{"formula": "HfO2", "sg": "Pca21", "case": "Mg on Hf's site next to a vacancy of O, charge -1, spin 1/2, on the O site with 3 Hf at a mean 2.10 Å, about C1 symmetry", "xc": "PBEsol on HSE06 geometries", "remark": "the electron may be partly the host's own", "integrated spin density summed over all Hf sites [electrons]": 0.50, "integrated spin density summed over all Mg sites [electrons]": 0.12, "integrated spin density summed over all O sites [electrons]": 0.38}